First-principles data

crystal; system; method; remark; shortest Ir–Ir bond length [Å]; length of the longest iridium–iridium bond [Å]; Ir–Si(ads) bond length [Å]
Ir(111) slab with a p(2×2) array of O adatoms in threefold fcc positions (¼ monolayer); "surface Ir atom (bonded to 9 Ir, and to Si of the adsorbate; 1.2 Å below the adsorbate-free surface's top heavy atom) beside intact adsorbed SiCl2, adsorption density 0.98 nm⁻²"; r²SCAN+rVV10; a bond of the surface opens; 2.65; 2.77; 2.32